Simulation summary

Al5GaP3As3 (Cm) | PBEsol+D3 (remark: doubtful: it includes the strain energy of another functional's geometry) | energy of mixing ΔE_mix (reference states: Al₂PAs and Ga₂PAs, both in space group R3m) 4.649 meV per atom